r²SCAN gives tetragonal ReGaSi [P4/nmm, #129] a heat of formation of -0.33 eV/atom.

r²SCAN predicts that rhombohedral LuPaO₄ [R3̄m, #166] has a net magnetic moment μ of 0.00 Bohr magnetons per atom.

r²SCAN+rVV10 gives monoclinic KTl₃Te₂SeS [P2₁, #4] a heat of formation of -0.51 eV/atom.

Boltzmann equation in PET-MAD, on a structure that the potential relaxed and DFT didn't, with Al's mass set to 65.4 predicts that orthorhombic ordered Ga₀.₅Al₀.₅N [Pna2₁, #33] (temperature: 300, mass of: Al, mass: 65.4) has a mean phonon thermal conductivity at 300 K from ML-potential Boltzmann transport with mass substitution on one element of 176.48 W/m-K, a lattice thermal conductivity along the most conductive direction at 300 K from the Boltzmann transport equation (machine-learned potential, atomic mass of one element changed) of 180.49 W/m-K, a lattice thermal conductivity along the least conductive direction at 300 K (BTE, machine-learned potential, atomic mass of one element changed) of 171.68 W/m-K, a ratio of maximum to minimum directional lattice thermal conductivity at 300 K from the Boltzmann transport equation with a machine learning potential and a modified atomic mass for one element of 1.05, a mean lattice thermal conductivity κ_l at 300 K from Boltzmann transport using an ML potential, with all elements monoisotopic and one assigned a different mass of 196.03 W/m-K and a phonon ⟨Γ/ω⟩ at 300 K (MLIP, BTE, modified mass for one element) of 0.25 %.

r²SCAN predicts that rhombohedral Tb₄ZrAl₁₅ [R3̄m, #166] has a modulus of rigidity of 67 GPa and a Young's modulus of 159 GPa.

HSE gives monoclinic Lu₂MoO₆ [P2/c, #13] (temperature: 300) a phonon thermal conductivity along c at 300 K from Boltzmann transport calculations with the HSE06 hybrid functional of 3.50 W/m-K.

r²SCAN+rVV10 predicts that triclinic Cs₆Ta₅ReOCl₄F₃₀ [P1, #1] has a V/N of 19.2 Å^3/atom.

r²SCAN predicts that KAuGe [P213] has a V/N of 27.3 Å^3/atom.